Task: estimate the G0W0@r2SCAN result for NdNb2O6F (Imma) (remark: 4f levels left out).
Answer: computed direct–fundamental quasiparticle gap difference (G₀W₀, electron–hole interaction neglected) 0.23 eV

Task: estimate the G0W0@r2SCAN result for CeBa6O8 (Fm-3m).
Answer: computed direct–fundamental quasiparticle gap difference (G₀W₀, electron–hole interaction neglected) 0.00 eV